Simulation summary

1. low-density amorphous InGaZnO4 (5.53 g/cm³), H atom (of a hydroxyl; nearest O at 0.978 and 1.75 Å; its O has In at 2.12 Å (which has 6 O), In at 2.23 Å (5 O), In at 2.58 Å (5 O)) at interstitial H (charge -1; as a hydroxyl; nearest metals Ga at 2.4 Å, In at 2.6 Å, In at 2.7 Å, Ga at 2.7 Å and Ga at 2.9 Å): r²SCAN (remark: such values missed their lab check, which had only other elements; a learned potential made the glass; metals trap two of the electrons, and in HSE06 such forms are almost never as stable as charge +1) ²H quadrupole coupling C_Q (eQV_zz/h) 0.245 MHz, quadrupole asymmetry parameter η 0.10